{"compound": "K₂Li₄LaAcAs₄", "space_group": "C2/m", "method": "r²SCAN+SOC", "remark": "doubtful: it includes the strain energy of another functional's geometry", "formation energy [eV per atom]": -1.1}
{"compound": "Cs₂Na₃LiF₆", "space_group": "C2", "method": "r²SCAN+D4", "remark": "doubtful: it includes the strain energy of another functional's geometry", "formation energy [eV per atom]": -2.9}
{"compound": "TiPdPtAu", "space_group": "I4̄m2", "method": "optPBE-vdW", "remark": "doubtful: it includes the strain energy of another functional's geometry", "formation energy [eV per atom]": -0.6}
{"compound": "ordered SrSe₀.₂₅Te₀.₇₅", "space_group": "Cmmm", "method": "r2SCAN", "formation energy [eV per atom]": -2.1}
{"compound": "RaPtBr6", "space_group": "R-3m", "method": "PBEsol", "formation energy [eV per atom]": -1.1}
{"compound": "NbPtGa", "space_group": "F4̄3m", "method": "PET-OMAD-S (machine-learned potential)", "formation energy [eV per atom]": -0.6}
{"compound": "Sn₃S₂Se₄", "space_group": "Cm", "method": "r²SCAN+D3(BJ)", "formation energy [eV per atom]": -0.5}
{"compound": "Hf3NbRu2", "space_group": "I-4m2", "method": "LDA", "remark": "doubtful: it includes the strain energy of another functional's geometry", "formation energy [eV per atom]": -0.4}
{"compound": "ScAu₅Si", "space_group": "P4/mmm", "method": "PBEsol", "formation energy [eV per atom]": -0.3}
{"compound": "ZrCu₂Ge", "space_group": "Fm3̄m", "method": "r2SCAN", "formation energy [eV per atom]": -0.1}
{"compound": "ZrTi₂N₃", "space_group": "P4/mmm", "method": "r2SCAN", "formation energy [eV per atom]": -1.9}
{"compound": "Ca₃GeF₂", "space_group": "Cmcm", "method": "HSE06", "formation energy [eV per atom]": -2.3}
{"compound": "Au6LiAg", "space_group": "Cmmm", "method": "mBEEF", "formation energy [eV per atom]": -0.2}
{"compound": "SnGe2Si5", "space_group": "Pmm2", "method": "PBEsol", "formation energy [eV per atom]": 0.1}
{"compound": "ordered MgCl₁.₅Br₀.₅", "space_group": "Pmm2", "method": "rVV10", "formation energy [eV per atom]": -1.9}
{"compound": "Mg3Pd3Zn2", "space_group": "Immm", "method": "r2SCAN", "formation energy [eV per atom]": -0.6}
{"compound": "Sn₁₃C", "space_group": "I4̄m2", "method": "r2SCAN", "formation energy [eV per atom]": 0.3}
{"compound": "Cr₂MoIr₆Zn₃", "space_group": "Cmmm", "method": "MACE-MPA-0 (machine-learned potential)", "formation energy [eV per atom]": -0.2}
{"compound": "Cd₃Au₃Ag₂", "space_group": "C2/m", "method": "r²SCAN+SOC", "remark": "doubtful: it includes the strain energy of another functional's geometry", "formation energy [eV per atom]": -0.2}
{"compound": "MgSn5", "space_group": "P-62m", "method": "r2SCAN", "formation energy [eV per atom]": 0.1}
{"compound": "BiSbTe₂Cl₂", "space_group": "Pm", "method": "vdW-DF3-opt2", "formation energy [eV per atom]": -0.6}
{"compound": "SrRhGa", "space_group": "P4/nmm", "method": "PBEsol", "formation energy [eV per atom]": -0.6}
{"compound": "TiNbMo₆", "space_group": "Amm2", "method": "PET-OMAD-S (machine-learned potential)", "formation energy [eV per atom]": -0.1}
{"compound": "LiZnSbO₄", "space_group": "I4̄", "method": "r2SCAN", "formation energy [eV per atom]": -1.6}